Formula, System, Functional, Remark, Result
C atom in an interstitial site of the asymmetric 64° (8 -9 1 12)/(3 2 -5 -18) GB in hcp Ru, "site ranked 9 of 106 from the most stable by a learned potential, 0.8 solute atoms per nm²", LAK + Landauer transport, the same calculation in r2SCAN missed its lab check on pure metals' clean boundaries, solute contribution to the specific grain boundary resistance -0.008 fΩ m²; AR 0.690 fΩ m²; average probability that an electron coming from the (8 -9 1 12) grain is reflected 53.5 %; average probability that an electron coming from the (3 2 -5 -18) grain is reflected 55.4 %; Landauer conductance per unit area 0.7889 ×10¹⁵ S/m²
B-decorated bcc Mo Σ11(113)[1-10] symmetric tilt GB, "interstitial, 1.01 solute atoms per nm²", LAK + Landauer transport, the same calculation in r2SCAN missed its lab check on pure metals' clean boundaries; may not be converged; the boundary changed form in its last relaxation, solute contribution to the specific grain boundary resistance -0.020 fΩ m²; AR 0.890 fΩ m²; mean reflection coefficient for electrons 51.1 %; Landauer conductance per unit area 0.5746 ×10¹⁵ S/m²
F-doped Σ3 (111)[1-10] coherent twin grain boundary of fcc Cu, "substituting for Cu, 6.02 solute atoms per nm²", r²SCAN + Landauer transport, this method missed its lab check on pure metals' clean boundaries; the solute hardly binds there; the solute's site lies off the boundary plane; may not be converged, solute contribution to the specific grain boundary resistance 1.18 fΩ m²; AR 1.20 fΩ m²; mean reflection coefficient for electrons 57.3 %; Landauer conductance per unit area 0.4765 ×10¹⁵ S/m²
Cl substituting for Al at the Σ5 (310)[001] symmetric tilt grain boundary in CsCl-type RuAl, 3.55 solute atoms per nm², LAK + Landauer transport, the same calculation in r2SCAN missed its lab check on pure metals' clean boundaries; the functionals differ widely on the added resistance, solute contribution to the specific grain boundary resistance 0.23 fΩ m²; AR 2.79 fΩ m²; mean reflection coefficient for electrons 78.4 %; Landauer conductance per unit area 0.2811 ×10¹⁵ S/m²
Ru segregated at the fcc Ir Σ5 (210)[001] symmetric tilt GB, "substituting for Ir, 6.05 solute atoms per nm²", PBEsol + SOC + Landauer transport, the same calculation in r2SCAN missed its lab check on pure metals' clean boundaries; the solute hardly binds there; the solute's site lies off the boundary plane; may not be converged, solute contribution to the specific grain boundary resistance 0.118 fΩ m²; AR 0.614 fΩ m²; mean reflection coefficient for electrons 54.6 %; Landauer conductance per unit area 0.8888 ×10¹⁵ S/m²
"high-Σ asymmetric grain boundary in fcc Rh (Σ75, 52.2°, planes (3 -4 0)/(2 -11 10)) with interstitial O", "site ranked 1 of 164 from the most stable by a learned potential, 0.92 solute atoms per nm²", PBEsol + Landauer transport, the same calculation in r2SCAN missed its lab check on pure metals' clean boundaries, solute contribution to the specific grain boundary resistance 0.010 fΩ m²; AR 0.433 fΩ m²; average probability that an electron coming from the (3 -4 0) grain is reflected 50.3 %; average probability that an electron coming from the (2 -11 10) grain is reflected 49.8 %; Landauer conductance per unit area 1.156 ×10¹⁵ S/m²
sulfur substituted for silicon at the (101) twin boundary in MnP-structured NiSi, 1.98 solute atoms per nm², r²SCAN + Landauer transport, this method missed its lab check on pure metals' clean boundaries; a lower structure may exist; may not be converged, solute contribution to the specific grain boundary resistance -0.16 fΩ m²; AR 1.52 fΩ m²; mean reflection coefficient for electrons 48.7 %; Landauer conductance per unit area 0.3206 ×10¹⁵ S/m²
Cu substituting for Ni at the Σ9 (221)[1-10] symmetric tilt grain boundary in CsCl-type NiAl, 4.06 solute atoms per nm², r²SCAN + Landauer transport, this method missed its lab check on pure metals' clean boundaries; a lower structure may exist; may not be converged, solute contribution to the specific grain boundary resistance -0.12 fΩ m²; AR 0.993 fΩ m²; mean reflection coefficient for electrons 51.3 %; Landauer conductance per unit area 0.5160 ×10¹⁵ S/m²